Simulation summary

compound, space group, functional, result, experiment
LiLu, "Pm-3m, #221", r²SCAN, mass density 6.34 g/cm3; formation energy with respect to competing phases 202 meV atom⁻¹; atomization energy per atom 2.75 eV atom⁻¹; DOS(E_F) 0.81 per eV per atom, -
Ca2AlF7, "Cc, #9", GGA-PBE, mass density 3.09 g/cm3; formation energy with respect to competing phases 51 meV atom⁻¹; atomization energy per atom 5.26 eV atom⁻¹, -
HgSc(CO3)2, "R-3, #148", r²SCAN, mass density 4.78 g/cm3; formation energy with respect to competing phases 73 meV atom⁻¹; atomization energy per atom 5.48 eV atom⁻¹, -
YPtZn2, Cmcm, r²SCAN, mass density 9.46 g/cm3, -
chalcopyrite-type zinc silicon diphosphide, -, r²SCAN+rVV10, mass density 3.44 g/cm3; formation energy with respect to competing phases -161 meV atom⁻¹; atomization energy per atom 3.79 eV atom⁻¹, density = 3.39 g/cm³ (X-ray)
Rb2TlSn4, "I4mm, #107", GGA-PBE, mass density 4.50 g/cm3; formation energy with respect to competing phases 25 meV atom⁻¹; atomization energy per atom 2.50 eV atom⁻¹, -
NaCoTiO4, P21/m, r²SCAN, mass density 4.05 g/cm3; formation energy with respect to competing phases 37 meV atom⁻¹; atomization energy per atom 5.44 eV atom⁻¹, -
RhIrO4, "Cmmm, #65", r²SCAN, mass density 9.47 g/cm3; formation energy with respect to competing phases -8 meV atom⁻¹; atomization energy per atom 4.97 eV atom⁻¹, -
CsRbPd2F6, Fm-3m, r²SCAN, mass density 5.55 g/cm3; atomization energy per atom 3.63 eV atom⁻¹, -
NaYBr4, "P2/m, #10", GGA-PBE, mass density 2.50 g/cm3; formation energy with respect to competing phases 20 meV atom⁻¹; atomization energy per atom 3.59 eV atom⁻¹, -
TlAsTeO6, P312, r²SCAN, mass density 5.99 g/cm3; atomization energy per atom 3.84 eV atom⁻¹, -
Ni2CrO5, "I4_1/amd, #141", r²SCAN, mass density 4.59 g/cm3; formation energy with respect to competing phases 46 meV atom⁻¹; atomization energy per atom 4.86 eV atom⁻¹; DOS(E_F) 0.03 per eV per atom, -
ScNiGe, "Pnma, #62", r²SCAN, mass density 6.34 g/cm3; formation energy with respect to competing phases -59 meV atom⁻¹; atomization energy per atom 5.04 eV atom⁻¹; DOS(E_F) 0.43 per eV per atom, -
NaNiMnF6, "P1, #1", r²SCAN+U, mass density 3.68 g/cm3; formation energy with respect to competing phases 61 meV atom⁻¹, -
KLaTiO4, P4/nmm, r²SCAN, mass density 4.85 g/cm3; atomization energy per atom 6.24 eV atom⁻¹, -
LiBe2(BO3)F2, "C2, #5", r²SCAN+rVV10, mass density 2.43 g/cm3; formation energy with respect to competing phases 53 meV atom⁻¹; atomization energy per atom 5.90 eV atom⁻¹, -
LiZrNi2H5, "P4/mmm, #123", GGA-PBEsol, mass density 5.43 g/cm3; DOS(E_F) 0.18 per eV per atom, -
KAg(CO3)F, "Pmc2_1, #26", r²SCAN, mass density 3.68 g/cm3; atomization energy per atom 4.49 eV atom⁻¹, -
Rb4SnO4, "P-42_1c, #114", GGA-PBE, mass density 4.07 g/cm3; formation energy with respect to competing phases 37 meV atom⁻¹; atomization energy per atom 3.50 eV atom⁻¹, -
tungsten(IV) fluoride, "I4/mmm, #139", r²SCAN+U, mass density 6.67 g/cm3; formation energy with respect to competing phases 37 meV atom⁻¹, -
ScCoSn, Cm, r²SCAN, mass density 6.42 g/cm3; formation energy with respect to competing phases 217 meV atom⁻¹; atomization energy per atom 4.26 eV atom⁻¹; DOS(E_F) 0.52 per eV per atom, -
TiV2Cl6, "Pnn2, #34", r²SCAN+U+rVV10, mass density 3.09 g/cm3; formation energy with respect to competing phases 64 meV atom⁻¹, -
Heusler Rh2CuSn, -, GGA-PBE, mass density 10.74 g/cm3; formation energy with respect to competing phases -74 meV atom⁻¹; atomization energy per atom 4.87 eV atom⁻¹; DOS(E_F) 0.43 per eV per atom, -
rock-salt scandium monosulphide, -, r²SCAN, mass density 3.62 g/cm3; atomization energy per atom 5.60 eV atom⁻¹; DOS(E_F) 0.512 per eV per atom, "density = 3.66 g/cm³ (NaCl type, 298 K)"